According to DFT (LDA), NbSnS4 (P-6m2) has an E_form of -0.72 eV atom⁻¹.
At the DFT-PBEsol level, trigonal barium antimonate (#162) shows an E_form of -2.02 eV atom⁻¹.
According to MACE-MPA-0+D3(BJ) (machine-learned potential), tetragonal HfTi2O6 (#139) has an E_form of -3.23 eV atom⁻¹.
According to PET-OMAD-S (machine-learned potential), monoclinic Hf5Pt3Si8 (#6) has an E_form of -0.70 eV atom⁻¹.
According to MACE-MPA-0+D3(BJ) (machine-learned potential), monoclinic ordered WS1.25Se0.75 (#6) (Pm order with 40% unlike pairs) has an E_form of -0.80 eV atom⁻¹.
According to DFT-r2SCAN, monoclinic YSc5GaN7 (#8) (remark: doubtful: it includes the strain energy of another functional's geometry) has an E_form of -1.83 eV atom⁻¹.
At the MACE-MPA-0 (machine-learned potential) level, Pb2MnS3 (C2/m) shows an E_form of -0.48 eV atom⁻¹.
According to DFT-r2SCAN, monoclinic ordered Sn0.25Ge0.375Si0.375 (#8) (remark: doubtful: it includes the strain energy of another functional's geometry) has an E_form of 0.08 eV atom⁻¹.
At the MACE-MPA-0 (machine-learned potential) level, AgAlOSe (R3m) (remark: doubtful: it includes the strain energy of another functional's geometry) shows an E_form of -1.12 eV atom⁻¹.
According to DFT-PBEsol, Th2Fe17 (R-3m) has an E_form of -0.01 eV atom⁻¹.
At the MACE-MPA-0+D3(BJ) (machine-learned potential) level, Mo2S3Te (P-6m2) (P3m1 order with 15% unlike pairs) shows an E_form of -0.76 eV atom⁻¹.
According to PET-OMat-S (machine-learned potential), Cu2AuSn (F-43m) has an E_form of 0.05 eV atom⁻¹.
According to optB88-vdW, rhombohedral InAlO3 (#155) has an E_form of -2.59 eV atom⁻¹.
At the DFT-PBE level, rhombohedral ScBiTi2O6 (#146) shows an E_form of -2.55 eV atom⁻¹.
At the RPBE level, Co2Ni3CuAl6 (Cm) (remark: doubtful: it includes the strain energy of another functional's geometry) shows an E_form of -0.52 eV atom⁻¹.
According to DFT-PBEsol, orthorhombic lead metastannate (#38) has an E_form of -1.46 eV atom⁻¹.
According to SevenNet-l3i5 (machine-learned potential), Cu2HgSnS4 (I-42m) has an E_form of -0.30 eV atom⁻¹.
At the DFT-PBEsol level, rhombohedral ordered TlCl0.5Br0.5 (#166) shows an E_form of -0.92 eV atom⁻¹.
At the DFT-PBE level, rhombohedral Ru2CoNiSi8 (#166) shows an E_form of -0.34 eV atom⁻¹.
According to MS2, rhombohedral bismuth scandate (#161) (remark: doubtful: it includes the strain energy of another functional's geometry) has an E_form of -2.41 eV atom⁻¹.
According to DFT-PBEsol, tetragonal Rb5PF2 (#123) has an E_form of -1.34 eV atom⁻¹.
According to DFT-PBE, tetragonal GaBP2 (#115) has an E_form of -0.19 eV atom⁻¹.
According to PBE+U, hexagonal Eu2Ni9Cu3P7 (#174) has an E_form of -0.57 eV atom⁻¹.
At the MACE-MPA-0 (machine-learned potential) level, tetragonal HfSn3Se8 (#121) shows an E_form of -0.42 eV atom⁻¹.
According to SevenNet-l3i5 (machine-learned potential), ZrWN2 (P4/mmm) has an E_form of -0.80 eV atom⁻¹.
According to WC, tetragonal MgCoPCl (#119) (remark: not the ground state; doubtful: it includes the strain energy of another functional's geometry) has an E_form of -0.40 eV atom⁻¹.
At the PET-MAD-S 1.6 (machine-learned potential) level, AgZnGaAs2 (P2/m) shows an E_form of 0.14 eV atom⁻¹.
At the DFT-PBE level, orthorhombic TaVAsP (#44) shows an E_form of -0.65 eV atom⁻¹.
At the DFT-PBE level, alpha′-Ag3In (#221) shows an E_form of -0.04 eV atom⁻¹.
At the DFT-r2SCAN level, orthorhombic PbGeO4 (#65) (remark: doubtful: it includes the strain energy of another functional's geometry) shows an E_form of -1.29 eV atom⁻¹.
According to rSCAN, CrVO4-type indium vanadate (remark: doubtful: it includes the strain energy of another functional's geometry) has an E_form of -2.28 eV atom⁻¹.
According to DFT-PBE, trigonal Pt2Si3 (#164) has an E_form of -0.33 eV atom⁻¹.